AlCuPt2 (P3m1), at the lattice parameters of Ag2CuAl | PW91 | density of states N(E) averaged over approximately E_F ± 0.2 eV: 0.406 states/eV per atom | average electron speed at the Fermi level: 5.777 10⁵ m/s
TaTiCN (P4/mmm) | r2SCAN | density of states N(E) averaged over approximately E_F ± 0.2 eV: 0.334 states/eV per atom | average electron speed at the Fermi level: 8.215 10⁵ m/s | Hill shear modulus: 206.3 GPa | Hill-averaged Young's modulus: 508.5 GPa | C11: 568.7 GPa | C12: 232.9 GPa
SnAg2Au (P3m1) | LDA | density of states N(E) averaged over approximately E_F ± 0.2 eV: 0.271 states/eV per atom
cubic rhenium trioxide (Pm-3m), ε_biax = -2% in the (111) plane | AM05 (remark: doubtful) | density of states N(E) averaged over approximately E_F ± 0.2 eV: 0.209 states/eV per atom